At the transition-state theory on HSE06-D3(BJ)//r²SCAN+rVV10 with a ωB97M-V cluster correction level, the reaction O-SiH2(NEt2)* + NH3 → O-SiH(NH2)(NEt2)* + H2 (co-reactant's ligand exchange; following O-H* + SiH2(NEt2)2 → O-SiH2(NEt2)* + HNEt2; the grafted Si is bonded to one O of the surface) on (101) surface of α-cristobalite SiO2 with 4.9 Q³ silanols per nm² (simulation cell of area 1.63 nm²) (remark: r2SCAN+rVV10 missed its lab check on barriers; a higher saddle may lie on the way) shows a log10 of the rate constant of crossing the barrier in s⁻¹ (from the adsorbed state, 300 °C) of -1.1 and a log10 of the rate constant of crossing the barrier in s⁻¹ (from the adsorbed state, 400 °C) of 0.8.